First-principles data

[RPBE//rev-vdW-DF2] the reaction CH3CH2C* → CH3CHC* + H* on Mo(110) (remark: not checked against measurements): ΔE_rxn (species adsorbed separately) = 0.03 eV
[rev-vdW-DF2] the reaction CH2CH(CH2)O* → CH2CHCH2* + O* on Rh(211) (remark: not checked against measurements): ΔE_rxn (species adsorbed separately) = -1.40 eV